Computed values

With r2SCAN+rVV10, we obtain for a surface Pt atom (bonded to 9 Pt, and to C of the adsorbate; 0.2 Å above the adsorbate-free surface's top heavy atom) beside the adsorbed product of the step ZnEt2 → ZnEt* + Et* on bare Pt(111) (coverage 0.94 per nm²) (remark: the program warned about the relaxation's electronic state; the product may have lower forms) a shortest Pt–Pt bond length of 2.78 angstrom, a longest Pt–Pt bond of 2.93 angstrom and a Pt–C bond length to the adsorbate of 2.07 angstrom.